Simulation summary

formula & space group & system & method & nearest-neighbour Mg–P distance, charge state 0 [angstrom] \\
\hline
GaAl3P4 & P-43m & interstitial Mg, an ordered alloy & r2SCAN & 2.41 \\